GaSb-I, Al_i, charge +1 / r2SCAN / isotropic on-site force constant of Al: 3.7 eV/Å²
cubic InP [F-43m, No. 216], Al_i, charge +2, 1 unpaired electron / PBEsol / isotropic on-site force constant of Al: 7.0 eV/Å²